Calculated properties

| crystal | case | functional | remark | mean H-N ICOHP (added H bonded to 1 N) [eV] | mean H-N bond order ICOBI (added H bonded to 1 N) |
|---|---|---|---|---|---|
| AlN(0001) after 8.0 HF per nm² adsorb on a surface having three Al–NH₂ and one Al–NH₃ per four top-layer Al atoms | in-plane supercell area: 1.00 nm2 | r²SCAN+rVV10 | from a provisional projection; the polar slab has an unscreened field | -8.84 | 0.86 |